r²SCAN+rVV10 gives Au₄ICl₃ (Cmm2, #35) a volume per atom of 26.2 A^3/atom. r²SCAN+U gives FrNiAlF₆ (Imma, #74) an Al-site Vzz of 1.40 ×10²¹ V/m², an EFG asymmetry parameter η at the Al site of 0.10, a modulus of the aluminum nuclear quadrupole coupling e²Qq/h of 4.95 MHz and a frequency of the uppermost Al NQR line of 1.48 MHz.